Computed values

According to HISS + one-dimensional multiphonon theory with HSE06 coupling, a H_{i} center in low quartz (silicon(IV) oxide) (μ_tot(q = 0) = 1 μB, μ_tot(q = -1) = 0 μB) (remark: one charge is never the lowest (negative U); one vibration describes it poorly; from an extrapolated curve; other routes probably dominate; such values missed their lab check badly, and real capture can be far faster) has a σp (direct multiphonon, 300 K, q = -1) of 1.3e-22 cm². At the HSE06 on r2SCAN+rVV10 geometries level, polar o-ZrO2 (Pca2_1) with a cation sublattice that is 12.5% Nb and 3.12% vacant, the vacancies compensating the Nb (stress-free, one Zr27Nb4O64 SQS, homogeneous ferroelectric reversal along the tetragonal-mediated path) (remark: not checked against measurements; the tetragonal structure is distorted) shows a ferroelectric switching barrier of 37.0 meV per formula unit.